At the PBE level, In2NSb in #160 (constrained to the In2NAs lattice) shows a density of states within about 0.2 eV of the Fermi energy of 0.280 states/eV per atom.